DFT results

Q: What does r2SCAN meta-GGA give for LaPtGe (#194)?
A: The ΔEf is -1.18 eV per atom.

Q: What does MS1 give for CaAlIn5 (P4/mmm) (remark: doubtful: it includes the strain energy of another functional's geometry)?
A: The ΔEf is -0.19 eV per atom.

Q: What does PET-MAD-S 1.6 (machine-learned potential) give for Hf2ZnGa3 (#166)?
A: The ΔEf is -0.42 eV per atom.

Task: estimate the r²SCAN+rVV10 result for PtCu2 (#189).
Answer: ΔEf -0.05 eV per atom

Q: What does r2SCAN meta-GGA give for PdAlF6 (#12) (remark: doubtful: it includes the strain energy of another functional's geometry)?
A: The ΔEf is -2.49 eV per atom.

Q: What does GGA-PBEsol give for La2W4Pb3SiC2 (#107)?
A: The ΔEf is 0.07 eV per atom.

Task: estimate the r²SCAN+SOC result for GeSiC (#8).
Answer: ΔEf 0.37 eV per atom

Q: What does mBEEF give for ordered Mg0.25Cd0.75Ge2 (#166) (remark: doubtful: it includes the strain energy of another functional's geometry)?
A: The ΔEf is 0.20 eV per atom.